Task: estimate the DFT (r2SCAN) result for TaNb2B6 in P6/mmm, no. 191.
Answer: bulk modulus B 303 GPa

Q: What does DFT (r2SCAN) give for Ti3RuSe6 in R-3, no. 148?
A: The bulk modulus B is 68 GPa.

Task: estimate the r2SCAN+rVV10 result for C14H15NO2S in P-1, no. 2.
Answer: bulk modulus B 12 GPa

Task: estimate the r2SCAN+rVV10 result for Y6NiI10 in P-1, no. 2.
Answer: bulk modulus B 22 GPa

Q: What does DFT (r2SCAN) give for CaTa4O11 in P6322?
A: The bulk modulus B is 189 GPa.

Task: estimate the DFT (r2SCAN) result for V6NiPt in Pm-3.
Answer: bulk modulus B 205 GPa

Task: estimate the DFT (r2SCAN) result for HfMn4In in F-43m, no. 216.
Answer: bulk modulus B 63 GPa

Q: What does DFT (r2SCAN) give for CsBeAsO4 in Pna21, no. 33?
A: The bulk modulus B is 56 GPa.

Task: estimate the DFT (r2SCAN) result for strontium hafnate in P4mm, no. 99.
Answer: bulk modulus B 169 GPa

Task: estimate the r2SCAN+rVV10 result for C30H28N2O14Zn3 in P-1, no. 2.
Answer: bulk modulus B 24 GPa

Task: estimate the r2SCAN+U result for MgFeSiO4 olivine.
Answer: bulk modulus B 135 GPa

Task: estimate the DFT (r2SCAN) result for Mn2Rh5ZnB2 in P4/mbm, no. 127.
Answer: bulk modulus B 207 GPa

Q: What does DFT (r2SCAN) give for MgPtAu in Cm, no. 8?
A: The bulk modulus B is 148 GPa.

Q: What does DFT (r2SCAN) give for Pd4Cu5B in C2/m, no. 12?
A: The bulk modulus B is 165 GPa.

Task: estimate the DFT (r2SCAN) result for Mg4Rh2GaSi in P-6m2, no. 187.
Answer: bulk modulus B 93 GPa

Q: What does DFT (r2SCAN) give for Zr6RhBi2 in P-62m, no. 189?
A: The bulk modulus B is 115 GPa.

Q: What does r2SCAN+rVV10 give for Ba2ScGeS5 in Cmc21, no. 36?
A: The bulk modulus B is 47 GPa.

Q: What does DFT (r2SCAN) give for ZrCu2P2 in P-3m1?
A: The bulk modulus B is 138 GPa.

Task: estimate the DFT (r2SCAN) result for La3Cu4P4F2 in I4/mmm.
Answer: bulk modulus B 108 GPa

Task: estimate the DFT (r2SCAN) result for TaRhPt2 in Amm2, no. 38.
Answer: bulk modulus B 288 GPa

Q: What does r2SCAN+U give for ZnMnSnF6 in P-31c, no. 163?
A: The bulk modulus B is 71 GPa.

Q: What does DFT (r2SCAN) give for yttrium oxyfluoride in Fddd, no. 70?
A: The bulk modulus B is 135 GPa.

Q: What does DFT (r2SCAN) give for ZrTaSi in Pnma?
A: The bulk modulus B is 171 GPa.

Task: estimate the DFT (r2SCAN) result for Mg2Ir3PtSi4 in P-4m2, no. 115.
Answer: bulk modulus B 178 GPa

Task: estimate the r2SCAN+rVV10 result for acetonitrile in Cmc21, no. 36.
Answer: bulk modulus B 12 GPa

Q: What does DFT (r2SCAN) give for Mg4IrPdIn2 in P-6m2, no. 187?
A: The bulk modulus B is 84 GPa.

Q: What does DFT (r2SCAN) give for Mn2Ni4Zn2C in I4/mmm?
A: The bulk modulus B is 165 GPa.

Task: estimate the DFT (r2SCAN) result for Y2GaSi in P21/m.
Answer: bulk modulus B 82 GPa

Task: estimate the DFT (r2SCAN) result for Sc3Hf2N4 in C2/m, no. 12.
Answer: bulk modulus B 190 GPa

Task: estimate the DFT (r2SCAN) result for WCo2Ru in P4/mmm, no. 123.
Answer: bulk modulus B 245 GPa

Q: What does DFT (r2SCAN) give for Hf2RuPd in P4/mmm, no. 123?
A: The bulk modulus B is 183 GPa.

Task: estimate the DFT (r2SCAN) result for La5NiSn2 in Pbam, no. 55.
Answer: bulk modulus B 49 GPa